Calculations on FeNi (Pm-3m) with HSE (remark: doubtful: it includes the strain energy of another functional's geometry) yield an energy relative to the P42/mmc structure of 137.3 meV/atom.